Q: What does RPBE//rev-vdW-DF2 give for SiH3Cl(ads) → SiH2Cl(ads) + H(ads) on Si-terminated tetragonal MoSi2(112), (CH3)3CN-precovered at 2.4 nm⁻² (1.65 nm² cell) (remark: the clean surface's cell may differ in width; it binds differently on the clean surface)?
A: The coverage-induced shift of the transition-state energy from its clean-surface value, both relative to the gas phase is 0.80 eV.

Q: What does harmonic transition-state theory on RPBE//rev-vdW-DF2 give for HfF4* + H* → HfF3* + HF* on the Si-terminated HfSi(210) surface (b < c < a)?
A: The base-10 logarithm of the per-site forward rate constant in s⁻¹ at 200 °C and unit coverages is -4.4, the base-10 logarithm of the per-site forward rate constant in s⁻¹ at 300 °C and unit coverages is -1.0, the base-10 logarithm of the per-site forward rate constant in s⁻¹ at 400 °C and unit coverages is 1.3 and the log10 of the reverse rate coefficient in s⁻¹ per surface site at 300 °C, for unit coverages of the reacting species is 10.9.

Task: estimate the ωB97M-V/SMD//B3LYP-D4 result for the aqueous GeH(SiH3)(OH)-SiH3 + NH2O⁻ reaction (Ge–Si cleavage, SiGe cluster model) (3 further explicit waters, etchant at 1 mol/L, direct path with no adduct) (remark: this method missed its lab check).
Answer: Gibbs energy change ΔG for forming the prereaction complex from the separated reactants at 25 °C 2.8 kJ/mol, intermediate free energy referenced to the free reactants (bond broken, entering group bonded to the centre, 25 °C) 69.7 kJ/mol, Gibbs energy ΔG of transition state 2 (transfer of hydrogen) relative to the infinitely separated reactants at 25 °C 82.0 kJ/mol and ΔG_PC relative to isolated reactants (T = 25 °C) -9.5 kJ/mol

Q: What does DD-r2SCAN give for a C_O center in ordered Hf0.5Zr0.5O2 (space group Pc, monoclinic) (on the O site with 2 Hf + 2 Zr neighbours at a mean 2.19 Å, net spin 1 μB at charge +5 and 0 μB at charge +4) (remark: it has rearranged away from the named sites; one charge is never the lowest (negative U); an unsure charge correction; a lower structure may be missing; such values missed their lab check)?
A: The vertical emission energy for radiative electron capture at charge state +5 is 2.53 eV and the vertical optical transition energy for electron ionization at q = +4 is 5.77 eV.

Q: What does LAK on r2SCAN geometries give for F-43m 3C-SiC with Mn impurities filling 3.12% of the C sites (N_Mn = 1.5×10²¹ cm⁻³) (periodic array of neutral dopants, at the undoped r2SCAN lattice, site symmetry m, no spin-orbit coupling) (remark: not checked against measurements; another form is close in energy, and other methods may prefer it; the valence band edge is ill-defined)?
A: The band center of the minority-spin Mn d impurity band in the conduction band relative to E_VBM is 3.72 eV, the E_min − E_VBM of the minority-spin Mn d level in the conduction band is 2.36 eV, the minority-spin Mn d CB-resonance top, E − E_VBM is 5.02 eV, the fractional occupation of the conduction-band Mn d level in the minority spin channel is 0.0 % and the Mn-projected weight of the minority-spin Mn d level within the conduction band is 43 %.

Task: estimate the RPBE//rev-vdW-DF2 result for HCOOH* → COOH* + H* on Mo(321) precovered with 3.6 N(CH3)2/nm² (1.11 nm² cell) (remark: not checked against measurements).
Answer: reaction energy with each species adsorbed separately -0.96 eV

Task: estimate the DFT (PBEsol) result for the band of the Si-H stretch of SiH bonded to three Ru (one mode per cell) at the reacting site after the step SiH3(NiPr2) → SiH3* + NiPr2* on Ru(0001) with no preadsorbed species (1.0 nm² cell) (remark: not checked against measurements; the product may have lower forms).
Answer: IR intensity per cell with the field normal to the surface 20 km/mol

Task: estimate the rev-vdW-DF2 result for SiH3 on the Si-terminated (10-12) surface of TaSi2 precovered with 17.7 Ta/nm² (1.53 nm² cell) (remark: an adsorbed state may be short-lived; the layer has a lower arrangement that the search missed).
Answer: net charge of the adsorbed species by Bader analysis -0.77 e, adsorption-induced work function change 0.06 eV and top harmonic vibrational frequency of the adsorbed species 2113 cm^-1